Computed values

Task: estimate the ωB97M-V//r2SCAN+rVV10 with a CCSD(T) cluster correction result for the etch step (*NH)3SiF + HF(g) + NH3(g) → (*NH)2SiF2 + *NH2 + NH3(g) (HF breaking the Si-N back bond, with NH3 as the proton's relay; NH in place of three of the site's O neighbours) on hydroxylated α-cristobalite SiO2(101) surface with a single-silanol density of 4.9 OH/nm² (cell area 1.63 nm²) (remark: not checked against measurements; a proton is already shared or passed in the adsorbed state).
Answer: E_ads of both molecules together before reaction (negative if bound) -1.29 eV